ZrIn2Ga (I4/mmm); HSE06; mean density of states in a window of roughly ±0.2 eV centred on EF: 0.242 states/eV per atom; average electron speed at the Fermi level: 9.014 10⁵ m/s
WRhPt14 (P4/mmm), neutral W-on-Pt antisite (site 4 of 5), 32-atom cell; HSE06; mean density of states in a window of roughly ±0.4 eV centred on EF: 0.715 states/eV per atom
IrSr4O6 (#167), point defect Pb_{Ir}, site fraction 1/4; HSE06; calculated ε(lowest unoccupied) − ε(highest occupied): 1.091 eV; total spin moment per cell: 3 μB; maximum spin magnetic moment on a single atom: 0.706 μB
MgBi2O6 (P42/mnm), Sc substituting for Bi, 1 in 8; LDA; calculated ε(lowest unoccupied) − ε(highest occupied): 0.000 eV
Y2Ni4ZnAs3 (C222), Au substituting for Ni (site 2 of 3), 1 in 12; PBEsol; substitution energy E_sub: 1.0 eV
In2TeS4 (#87); r2SCAN; volume: 27 Å³/atom
BaMgAu2Ga (I-4m2), neutral Mg-on-Au antisite, 25-atom cell; HSE03; mean density of states in a window of roughly ±0.4 eV centred on EF: 0.489 states/eV per atom
Pd5Mn2Mg (#139), neutral point defect V_{Pd} (next to 2 Mg, 4 Mn and 6 Pd), supercell size: 32 atoms, reference: pure elements; r2SCAN; defect formation enthalpy ΔHf: 1.7 eV
Ti2TaNi2Al5 (P4/mbm), (100) surface, 17.2 Å film; LDA (remark: doubtful: it includes the strain energy of another functional's geometry); surface formation energy: 2.0 J/m2
V7Pt (Im-3m), Cu substituting for Pt, 1 in 4; r2SCAN; lattice parameter a: 5.964 Å; average distance from the dopant site to its 8 nearest neighbors: 2.540 Å; atomic volume change ΔΩ/Ω0: -0.611 %
CaBa3Se4 (#123), neutral point defect V_{Ca}, supercell size: 32 atoms, reference: pure elements; SevenNet-l3i5 (machine-learned potential); defect formation enthalpy ΔHf: 4.3 eV
CrNa2KO4 (#121), (100) slab, 11.5 Å thick layer; r²SCAN+rVV10 (remark: doubtful: it includes the strain energy of another functional's geometry); surface formation energy: 0.6 J/m2